{"formula": "ordered BaSe0.25S0.75", "sg": "Cmmm", "xc": "r2SCAN and r2SCAN+rVV10", "wavenumber of the highest-lying longitudinal polar phonon [cm^-1]": 246}
{"formula": "GaGeO3", "sg": "P-31m", "xc": "r2SCAN meta-GGA", "wavenumber of the highest-lying longitudinal polar phonon [cm^-1]": 785}